crystal & case & method & remark & atoms-in-molecules (AIM) charge on Ru in the ground state [e] & net Bader charge of the core-ionized ruthenium atom, core-hole charge included [e] & peak-to-peak variation of the initial-state ruthenium 3d5/2 shift among like atoms [eV] \\
\hline
bare Ru(0001) & surface Ru atom (bonded to 9 Ru, and to In of the adsorbate; level with the adsorbate-free surface's top heavy atom; one of 3 alike) beside reacted InCl3 (split into ClIn (on Ru) and 2 × Cl (on Ru)), coverage 0.99 per nm² & r²SCAN on r²SCAN+rVV10 geometries & other products may be lower & -0.16 & -0.43 & 0.07 \\